Calculated properties

We ran DFT-r2SCAN on IrBiSb [P21/c, No. 14] and found that its electrons per atom (filled shells, Ir 5d) is 8.1, its band centre from the valence band top (filled shells, Ir 5d) is -3.03 eV, its electrons per atom (filled shells, Bi 6s) is 1.8, its band centre from the valence band top (filled shells, Bi 6s) is -11.19 eV, its electrons per atom (filled shells, Bi 6p) is 3.2 and its band centre from the valence band top (filled shells, Bi 6p) is -3.22 eV.